formula & symmetry & theory & net magnetization [Bohr magnetons per atom] \\
\hline
NaLiCo$_{2}$Cl$_{6}$ & C2/c, #15 & r2SCAN+U+rVV10 & 0.00 \\
Sc$_{2}$CoPt & Fm$\bar{3}$m, #225 & DFT (r2SCAN) & 0.26 \\
La$_{3}$Co$_{13}$B$_{2}$ & P6/mmm, #191 & DFT (r2SCAN) & 0.91 \\
AmPO$_{4}$ monazite & - & DFT (r2SCAN) & 1.00 \\
Rb4FeS4 & P42/nmc & r2SCAN+rVV10 & 0.44 \\
BaRhPuO$_{6}$ & P$\bar{3}$1c, #163 & DFT (r2SCAN) & 0.00 \\
CrCo$_{3}$ & Pmmn, #59 & DFT (r2SCAN) & 0.40 \\
Na$_{3}$PaNp$_{2}$Se$_{6}$ & C2/m, #12 & r2SCAN+rVV10 & 0.83 \\
NaV$_{3}$F$_{10}$ & C2/c, #15 & r2SCAN+U & 0.43 \\
monoclinic K2CeAcTe4 (potassium cerium actinium telluride) & P2/m, No. 10 & r2SCAN+rVV10 & 0.00 \\
Na$_{3}$NiSn$_{3}$O$_{8}$ & R$\bar{3}$m, #166 & r2SCAN+U & 0.00 \\
Ti$_{2}$CoB$_{2}$ & P4/mbm, #127 & DFT (r2SCAN) & 0.23 \\
TlCu$_{2}$O$_{2}$ & Imma, #74 & r2SCAN+U & 0.00 \\
CaMn$_{2}$Al$_{9}$ & P6/mmm, #191 & DFT (r2SCAN) & 0.00 \\
YSc$_{3}$Ga$_{2}$ & Immm, #71 & DFT (r2SCAN) & 0.21 \\
orthorhombic RbFeO$_{2}$ & - & r2SCAN+U & 0.00 \\
FeSe$_{3}$O$_{9}$ & Cc, #9 & r2SCAN+U & 0.00 \\
HfTi2Nb & P21/m & DFT (r2SCAN) & 0.00 \\
PuB2O6 & C2 & r2SCAN+rVV10 & 0.22 \\
C$_{5}$H$_{8}$CuO$_{5}$ & P2$_{1}$/c, #14 & r2SCAN+rVV10 & 0.05 \\
Tl$_{3}$Cu$_{2}$PdBr$_{8}$ & P$\bar{3}$m1, #164 & r2SCAN+rVV10 & 0.04 \\
Cu3Sn(PO4)4 & Pm & DFT (r2SCAN) & 0.00 \\
Zr$_{2}$FeRu & P4/mmm, #123 & DFT (r2SCAN) & 0.00 \\
Y$_{2}$Mn$_{12}$P$_{7}$ & P$\bar{6}$, #174 & DFT (r2SCAN) & 0.00 \\
NiCoPd$_{2}$Te$_{6}$ & R3, #146 & DFT (r2SCAN) & 0.15 \\
usovite-type Ba$_{2}$CaCuCr$_{2}$F$_{14}$ & - & r2SCAN+U & 0.25 \\
Sr$_{2}$CrVO$_{6}$ & Fm$\bar{3}$m, #225 & r2SCAN+U & 0.00 \\
RbGdMnTe$_{3}$ & Cmcm, #63 & r2SCAN+rVV10 & 0.00 \\
K$_{2}$Co(HPO$_{3}$)$_{2}$·2H$_{2}$O & C2/m, #12 & r2SCAN+U & 0.00 \\
CoNiPdPt & I$\bar{4}$m2, #119 & DFT (r2SCAN) & 0.96 \\
C12H8N2O9P2VZn2 & P-1 & r2SCAN+rVV10 & 0.03 \\
La2Ni3IrGe4 & P-4m2 & DFT (r2SCAN) & 0.06 \\